First-principles data

| formula | space group | case | theory | result |
|---|---|---|---|---|
| WRuSiGe3 | Cm | - | LAK | DOS within ~0.2 eV of EF 0.344 states/eV per atom |
| MnAu2Ga | Fm-3m | -1.2% uniaxial strain along [110] | BLYP | theoretical band gap 0.00 eV |
| CdZn4SSe4 | I-4m2 | - | GW (G0W0 from HSE06) | theoretical band gap 2.64 eV |
| MgZn4O5 | I4/mmm | +0.75% biaxial strain in the (100) plane | r²SCAN | lattice thermal conductivity at room temperature, averaged over x, y and z 9.917 W m⁻¹ K⁻¹; lattice thermal conductivity perpendicular to the c axis at room temperature 10.71 W m⁻¹ K⁻¹; isotopically pure lattice thermal conductivity κ_pure at room temperature, averaged over x, y and z 10.03 W m⁻¹ K⁻¹ |
| CaCu2SiS4 | I-42m | - | optPBE-vdW | lowest zone-centre optic mode frequency (negative when imaginary) 55.37 cm^-1 |
| Mn2AlB2 MAB phase | Cmmm | - | PBEsol+SOC | total magnetic moment per atom 0.16 Bohr magnetons per atom |
| vanadium(III) fluoride | Pm-3m | - | r2SCAN+rVV10 | DOS within ~0.2 eV of EF 0.740 states/eV per atom; ⟨vF⟩ 1.915 10⁵ m/s; spin polarization near the Fermi level 100 %; maximum spin magnetic moment on a single atom 1.655 μ_B |
| ScAgHfS4 | Imma | on the lattice of ScAgTiS4 | HSE | theoretical minimum vertical band gap 1.193 eV |
| Li5Pd | P-62m | on the lattice of Mg5Pd | HSE03 | lowest zone-centre optic mode frequency (negative when imaginary) 68.02 cm^-1 |
| ThTeF2 | Pmmn | -2.4% uniaxial strain along [001] | HSE | lowest zone-centre optic mode frequency (negative when imaginary) 63.33 cm^-1 |
| PtNiCuAl3 | P3m1 | -2.4% uniaxial strain along [1-100] | MACE-MPA-0 (machine-learned potential) | cell volume per atom 13.2 A^3/atom |
| Rb3TaS2Se2 | Fmm2 | - | PET-OMAD-S (machine-learned potential) | cell volume per atom 33.5 A^3/atom |
| Rb5AuI4 | I4/mmm | - | r²SCAN | CBM effective mass 0.62 m_e |
| AlSiCN | P3m1 | - | r²SCAN | Debye temperature (elastic) 1054 K |
| ordered AlP0.8Sb0.2 | Imm2 | - | rev-vdW-DF2 | reciprocal of the direction-averaged inverse hole effective mass 0.348 m_e |
| Sr6PbO8 | Fm-3m | - | r2SCANh | theoretical band gap 2.77 eV |
| CsRbLi2SnSe4 | P2 | - | GGA-PBEsol | lowest zone-centre optic mode frequency (negative when imaginary) 28.44 cm^-1; mean clamped-ion dielectric constant 4.529; zero-frequency electronic refractive index (directional average) 2.128 |
| Pb4CdTe5 | I4/m | - | HSE | ΔEf -0.45 eV/atom |
| SrAuCuSi2 | I-4m2 | - | PET-OMAD-S (machine-learned potential) | cell volume per atom 18.1 A^3/atom |
| Mn2FeAl | F-43m | - | PBEsol+DMFT | largest lasting magnetic moment of any d shell in the paramagnetic regime 3.170 μ_B; largest equal-time local magnetic moment of any d shell 3.429 μ_B |
| SiPtO4 | Cmmm | - | r²SCAN | reciprocal of the direction-averaged inverse hole effective mass 1.359 m_e |
| MgK2ZnF6 | Fm-3m | - | MS-PBEl | cell volume per atom 13.7 A^3/atom |
| SrZrO2S | P4mm | - | LDA | cell volume per atom 17.5 A^3/atom |
| VIr3 | Pm-3m | - | GGA-PBEsol | DOS within ~0.2 eV of EF 0.563 states/eV per atom; ⟨vF⟩ 4.709 10⁵ m/s |